DFT results

crystal & symmetry & system & method & remark & isotropic ⁹¹Zr hyperfine coupling a [MHz] \\
\hline
monoclinic ZrO2 & P21/c & Al on Zr's site next to Y on Zr's site, charge -1, spin 1/2, about C1 symmetry, nucleus: Zr with 7 O at 2.03 to 2.33 Å, 3.72 Å from the atom with the most spin & HSE06 & this charge is never the stable one; the isotropic part is numerically unsure by about 3 MHz; the isotropic part lacks core polarization & 1.34 \\